Q: What does rev-vdW-DF2 give for *CH2N → *HCN + *H on the Ni/Si-terminated NiSi(111) facet?
A: The C-H distance in the transition state (breaking bond) is 1.37 Å, the magnitude of the transition state's imaginary frequency (rigid slab) is 692 cm-1, the net Bader charge on the adsorbate in the transition state is -1.63 e and the zero-point correction to the forward barrier is -0.18 eV.

Q: What does a collision-limit estimate on PBE0-D3(BJ) give for the gas-phase reaction Fe(Me-amd)3 → Fe(Me-amd)2 + Me-amd (Me-amd: N,N'-dimethylacetamidinato) (remark: not checked against measurements; a ground state's spin is unsure)?
A: The log10 of an upper bound on the high-pressure rate constant in s⁻¹ (200 °C) is 0.0, the log10 of an upper bound on the high-pressure rate constant in s⁻¹ (300 °C) is 3.5 and the log10 of an upper bound on the high-pressure rate constant in s⁻¹ (400 °C) is 5.9.

Q: What does harmonic transition-state theory on RPBE//rev-vdW-DF2 give for the reaction of the adsorbed tetramethylethylenediamine complex Co(tmeda)Cl2 with adsorbed Al(CH3)3 to yield the adsorbates Co(tmeda)Cl and Al(CH3)3Cl on CoAl(110) terminated by aluminum and cobalt (tmeda: tetramethylethylenediamine) (remark: may include the slab's own magnetism; the program warned about an electronic state; only an estimate, as no saddle converged; further bonds break past the saddle)?
A: The log10 of the forward rate constant in s⁻¹ (200 °C, per site at unit coverages) is -12.8, the log10 of the forward rate constant in s⁻¹ (300 °C, per site at unit coverages) is -8.4 and the log10 of the forward rate constant in s⁻¹ (400 °C, per site at unit coverages) is -5.3.

Q: What does B2GP-PLYP-D3(BJ)//ωB97X-D3(BJ) give for gaseous Mn(O2CH)2 (name: bis(formato)manganese) (remark: not checked against measurements; a ground state's spin is unsure)?
A: The adiabatic electron affinity is 0.52 eV and the anion vertical detachment energy is 1.64 eV.